Computed values

| compound | symmetry | functional | remark | magnetic moment per atom [Bohr magnetons per atom] |
|---|---|---|---|---|
| Lu2Mn2O5 | P-3m1, no. 164 | r²SCAN+U | - | 0.00 |
| V3S4 | Pnnm, no. 58 | r²SCAN | - | 0.00 |
| LaNbSe4 | P2, no. 3 | r²SCAN+rVV10 | - | 0.00 |
| Co2Pd16Ge9 | Amm2, no. 38 | r²SCAN | the magnetic order is undecided | 0.15 |
| NaMg4 | I-4, no. 82 | r²SCAN | - | 0.00 |
| CuSc2O4 | P21/c, no. 14 | r²SCAN | the magnetic order is undecided | 0.14 |
| NbPt3 | I4/mmm, no. 139 | r²SCAN | - | 0.00 |
| Ni2Fe6O9(TeO3)2 | R32, no. 155 | r²SCAN+U+rVV10 | - | 0.00 |
| CrAgAl2 | Fm-3m, no. 225 | r²SCAN | - | 0.96 |
| ScAlP | Immm, no. 71 | r²SCAN+rVV10 | - | 0.00 |
| LiBC | P-6m2, no. 187 | r²SCAN | - | 0.00 |
| NiFe2F8 | C2 | r²SCAN+U | - | 0.00 |